First-principles data

ZrNb3B4 in Pmm2
functional: DFT-r2SCAN
resistivity–mean free path product along the worst axis: 29.9 ×10⁻¹⁶ Ω m²